formula, space group, system, theory, remark, result
HfNb7Al2C6, P3m1, "B substituting for C (site 6 of 6), 4.17% B", rMS-RPBEl, -, density of states N(E) averaged over approximately EF ± 0.4 eV 0.231 states/eV per atom
monoclinic nickel(II) tungstate, -, "substitutional scandium on the tungsten site (Sc_W), on 1 of 4 sublattice sites", r²SCAN, not the ground state, ΔE_sub 1.18 eV
CoPt2Cu, "P4/mmm, No. 123", -, PET-OMat-S (machine-learned potential), without LO-TO splitting, highest optical phonon frequency at Γ 232 cm-1
Cd2GeSe4, "I-42m, No. 121", "(101) facet, 15.7 Å thick film", HSE06, -, valence band maximum below the vacuum level 6.46 eV
HfNiGe2, P4/nmm, "(100) surface, 9.5 Å film", r²SCAN, -, surface formation energy 1.73 J/m^2
Zr4SnC2Sb, "P-6m2, No. 187", "(11-20) facet, 8.4 Å thick film", r²SCAN+SOC, -, density of states N(E) averaged over approximately EF ± 0.2 eV 0.423 states/eV per atom
Y2PtCu4Ga3, "P-4m2, No. 115", "substitutional zirconium on the yttrium site (Zr_Y), on 1 of 8 sublattice sites", r²SCAN, -, ΔE_sub 0.89 eV
HfTiMo2N2, "Pm, No. 6", "neutral molybdenum-on-hafnium antisite defect (Mo_Hf), supercell of 24 atoms", optB88-vdW, -, density of states N(E) averaged over approximately EF ± 0.4 eV 0.540 states/eV per atom
ordered RhIn0.2Al0.8, "P4/mmm, No. 123", -, PBEsol, -, density of states N(E) averaged over approximately EF ± 0.2 eV 0.280 states/eV per atom; G_VRH 99.58 GPa; Hill-averaged Young's modulus 256.3 GPa; elastic modulus C11 351.5 GPa; elastic modulus C12 111.7 GPa; elastic modulus C13 146.1 GPa
NaSrLaF6, P3, "O substituting for F (next to 8 F, 1 La, 1 Na and 2 Sr), 16.7% O", DD-r²SCANH, doubtful, calculated largest spacing between adjacent energy levels near the Fermi level 7.319 eV
Ca2TiRh4As3, "P-4m2, No. 115", -, BEEF-vdW, -, density of states N(E) averaged over approximately EF ± 0.4 eV 0.615 states/eV per atom
Ag6InSb, Pmm2, "neutral Ag vacancy (site 2 of 4), 32-atom cell", r²SCAN, -, density of states N(E) averaged over approximately EF ± 0.4 eV 0.284 states/eV per atom